| Formula | Symmetry | System | Theory | Remark | E_surf [J/m2] | experimental value |
|---|---|---|---|---|---|---|
| (001)-oriented tetragonal In1 N2 Y1 surface | I41/amd, #141 | 4.6 Å film | WC | doubtful: it includes the strain energy of another functional's geometry | 1.1 | - |
| YPt2Ga2 | I4/mmm | (100) surface, 6.2 Å film | PBE | - | 1.3 | - |
| (11-20)-oriented trigonal Al2 As3 In1 surface | P3m1, #156 | 8.2 Å film | PET-OMAD-S (machine-learned potential) | - | 0.6 | - |
| B2AsSb | R3m | (11-20) surface, 5.4 Å film | PBE | - | 1.2 | - |
| (11-20)-oriented rhombohedral Ba1 Ca1 F4 surface | R-3m, #166 | 8.4 Å film | PBE+D3(BJ) | doubtful: it includes the strain energy of another functional's geometry | 0.5 | - |
| (010)-oriented monoclinic Al2 B3 P5 surface | Cm, #8 | 5.1 Å film | PBEsol | - | 1.2 | - |
| (110)-oriented half-Heusler LuNiSb surface | F-43m, #216 | 8.7 Å film | MACE-MPA-0 (machine-learned potential) | - | 1.1 | - |
| (110)-oriented tetragonal In1 N5 Sc3 Y1 surface | I4mm, #107 | 9.2 Å film | PET-OMat-S+D3(BJ) (machine-learned potential) | - | 1.4 | - |
| (110)-oriented tetragonal Al1 Mn2 Zn1 surface | P4/mmm, #123 | 5.7 Å film | PBE | doubtful: it includes the strain energy of another functional's geometry | 2.0 | - |
| Au2AlSn | P-6m2 | (11-20) surface, 6.1 Å film | SevenNet-0 (machine-learned potential) | - | 0.5 | - |
| (10-10)-oriented δ2-MoN surface | - | 7.5 Å film | PET-MAD-S 1.6 (machine-learned potential) | - | 1.6 | - |
| (110)-oriented tetragonal Pd1 Zn1 Zr2 surface | P4/mmm, #123 | 7.1 Å film | PET-OMat-S (machine-learned potential) | - | 1.4 | - |
| In | Im-3m | (111) surface, 10.7 Å film | PBE | doubtful: it includes the strain energy of another functional's geometry | 0.4 | In (I4/mmm): mean surface energy = 0.63 J/m² (generally measured just below melting point) |
| (110)-oriented tetragonal Ge1 Si1 W1 surface | I4mm, #107 | 4.6 Å film | PBE | doubtful: it includes the strain energy of another functional's geometry | 1.9 | - |
| (111)-oriented cubic Li2 O1 surface | Fm-3m, #225 | 5.3 Å film | rigid-ion Morse (force field) | - | 0.6 | - |
| nisbite (NiSb2) | - | (100) facet, 5.2 Å film | LDA | doubtful: it includes the strain energy of another functional's geometry | 1.5 | - |
| (001)-oriented NaCl-type GdN surface | - | 19.9 Å film | SevenNet-l3i5 (machine-learned potential) | - | 0.8 | - |
| ZnO | F-43m | (110) surface, 8.0 Å film | PBEsol | - | 1.0 | - |
| (10-10)-oriented trigonal Al3 Cu2 Ni1 surface | P-3m1, #164 | 7.1 Å film | EAM (force field) | - | 1.2 | - |
| (100)-oriented orthorhombic Ga1 In1 P2 surface | Pmn21, #31 | 4.0 Å film | PET-OMAD-S+D3(BJ) (machine-learned potential) | - | 0.9 | - |
| (001)-oriented monoclinic Co1 Ni1 Si2 surface | P21, #4 | 8.9 Å film | PET-OMat-S (machine-learned potential) | - | 1.2 | - |
| (010)-oriented orthorhombic S1 Se1 Zn2 surface | Pmc21, #26 | 6.7 Å film | SevenNet-l3i5+D3(BJ) (machine-learned potential) | - | 0.5 | - |
| (110)-oriented N1 Ti1 surface | - | 7.5 Å film | MEAM (force field) | - | 2.5 | - |
| (11-20)-oriented hexagonal Hf1 N2 Ta1 surface | P-6m2, #187 | 9.0 Å film | r2SCAN | - | 2.5 | - |